{"compound": "diffusion of sulfur in bulk molybdenum", "method": "DFT (PBEsol)", "remark": "the same calculation in r2SCAN missed its lab check", "migration barrier of the S interstitial or interstitialcy [eV]": 0.27}